First-principles data

BP (110) on a CsCl (110) substrate by r2SCAN+rVV10 with HSE06 band edges => valence band offset (film relative to the substrate) 0.611 eV, conduction band offset (film relative to the substrate) -4.03 eV
SiTe2 (0001)/RbYS2 (10-14) by r2SCAN+rVV10 => shortest nearest-neighbor distance across the interface 3.54 Å, interface dipole barrier 0.418 eV
Ni(001) on Zr-ended SrZrO3(101) (orthorhombic perovskite structure) by r2SCAN+rVV10 with HSE06 band edges => Schottky barrier to the conduction band 2.27 eV
R-3m RbLaO2(0001) on F-43m BAs(111)B, fit 2 by r2SCAN+rVV10 => interfacial work of separation 0.453 J m-2, shortest nearest-neighbor distance across the interface 3.53 Å
Tb2O2Te (101) on a MoSe2 (0001) substrate, lattice match 2 by r2SCAN+rVV10 with HSE06 band edges (remark: 4f levels left out) => valence band offset (film relative to the substrate) 1.16 eV, conduction band offset (film relative to the substrate) 1.53 eV
K (100) contact on KH (100) by r2SCAN+rVV10 with HSE06 band edges (remark: this method failed a lab check: a barrier's change between two metals on one substrate) => Schottky barrier to the conduction band 1.22 eV, Schottky barrier to the valence band 3.29 eV
interface of BaSnxTi1−xO3 (x = 0.25) with KxNa1−xTaO3 (x = 0.5), (001) orientation, at the in-plane lattice constant of K0.5Na0.5TaO3 by a dielectric-dependent hybrid + spin-orbit coupling => valence band offset (first layer relative to the second layer) 0.123 eV, theoretical band gap of the first layer 3.54 eV, theoretical band gap of the second layer 3.95 eV
Rb2O (111) on a TeO3 (0001) substrate by r2SCAN+rVV10 with HSE06 band edges => valence band offset (film relative to the substrate) 1.66 eV, conduction band offset (film relative to the substrate) 1.26 eV
rocksalt TiC by r2SCAN meta-GGA => density 4.91 g cm⁻³, decomposition energy (negative if stable) -47 meV per atom, atomisation energy per atom 7.12 eV/atom, density of states at the Fermi level 0.12 per eV per atom [measured: density 4.93 g/cm³ (face-centred cubic, 298 K), cohesive energy 328 kcal/mol, or 7.11 eV per atom]
SrTiN2 (001)/BaSnO3 (100) by r2SCAN+rVV10 => interfacial work of separation 1.35 J m-2, shortest nearest-neighbor distance across the interface 2.45 Å, interface dipole barrier -2.60 eV
VFeSb [F-43m] by r2SCAN meta-GGA => G-modulus 44 GPa, E-modulus 108 GPa
Ag (111)/CaWO4 (101) by r2SCAN+rVV10 (remark: this method failed a lab check: work of separation) => interfacial work of separation 0.571 J m-2
bilayer of Sr(OH)2(H2O) by r2SCAN+rVV10 => work of adhesion 0.610 J m-2, shear-mode force constant per unit area 49.2 GPa/nm, interlayer distance between facing atomic planes 0.434 Å
Fe3Si (110)/TaIr3 (100), lattice match 3 by r2SCAN+rVV10 => interfacial work of separation 5.11 J m-2, shortest nearest-neighbor distance across the interface 2.36 Å, contact potential difference -0.184 eV
1L-PbO/1L-In2Se3-down by r2SCAN+rVV10 with HSE06 band edges (remark: this method failed a lab check: barrier for holes) => valence band offset (bottom layer relative to the top layer) -0.0213 eV
Im-3m Na(110) on Pmc21 AlInN2(010) [wurtzite (10-10)] by r2SCAN+rVV10 with HSE06 band edges (remark: this method failed a lab check: a barrier's change between two metals on one substrate) => Schottky barrier to the conduction band 0.904 eV, Schottky barrier to the valence band 1.61 eV